Simulation summary

orthorhombic Ni₂AgCu₅(110) slab [#25], 8.3 Å thick film by GAM -> work function φ 4.58 eV
Zr3Mn2Au [P4/mmm], (110) surface, 6.7 Å film by DFT (PBEsol) -> work function φ 4.08 eV
tetragonal YZrAs(100) slab [#139], 8.1 Å thick film by r2SCAN meta-GGA -> work function φ 3.49 eV
cubic TaMoNiAl(110) slab [#216], 10.8 Å thick film by r2SCAN meta-GGA -> work function φ 4.47 eV